Simulation summary

Within HSE06 + transition-state theory with r2SCAN prefactors, a V_O filled by two H in amorphous In-Ga-Zn-O, In:Ga:Zn = 1:1:2 (mean over sites) (remark: a learned potential made the glass; not checked against measurements; in r2SCAN it would probably ionise first at some sites) is found to have a log10 of the lowest-barrier hop rate per second, two H on metals → H2, charge 0, 100 °C of -2.1, a log10 of the lowest-barrier hop rate per second, two H on metals → H2, charge 0, 250 °C of 2.4 and a log10 of the lowest-barrier hop rate per second, two H on metals → H2, charge 0, 400 °C of 4.9.

substitutional Cl at the O site in a-InGaZnO with In:Ga:Zn = 2:1:1 (mean over sites) was studied in r2SCAN + transition-state theory (remark: a learned potential made the glass; not checked against measurements; a lower hop is often missed; one hop doesn't show how mobile it is), where its log₁₀ of the minimum-barrier Cl site-to-site hop rate (per s), charge +1, at 100 °C equals -11.1, its log₁₀ of the minimum-barrier Cl site-to-site hop rate (per s), charge +1, at 250 °C equals -4.2 and its log₁₀ of the minimum-barrier Cl site-to-site hop rate (per s), charge +1, at 400 °C equals -0.4.

interstitial Cl in amorphous In-Ga-Zn-O with an In:Ga:Zn atomic ratio of 4:2:3 (mean over sites) was studied in HSE06 (relaxed in HSE06) + transition-state theory with r2SCAN prefactors (remark: a learned potential made the glass; not checked against measurements; a lower hop is often missed; one hop doesn't show how mobile it is), where its log₁₀ of the minimum-barrier Cl site-to-site hop rate (per s), charge -1, at 100 °C equals -3.0, its log₁₀ of the minimum-barrier Cl site-to-site hop rate (per s), charge -1, at 250 °C equals 1.5 and its log₁₀ of the minimum-barrier Cl site-to-site hop rate (per s), charge -1, at 400 °C equals 4.0.

O-site vacancy in 5:1 In:W amorphous oxide (cation atomic ratio) (mean over sites) was studied in DD-PBE0 + transition-state theory with r2SCAN prefactors (remark: a learned potential made the glass; not checked against measurements; only 12 of 24 sites gave a value; in r2SCAN it would probably ionise first at most sites; a larger cell would probably lower r2SCAN's barrier at some sites), where its log10(rate/s⁻¹) at T = 100 °C, vacancy migration by the lowest-barrier single hop, charge 0 equals -5.8, its log10(rate/s⁻¹) at T = 250 °C, vacancy migration by the lowest-barrier single hop, charge 0 equals -0.2 and its log10(rate/s⁻¹) at T = 400 °C, vacancy migration by the lowest-barrier single hop, charge 0 equals 3.0.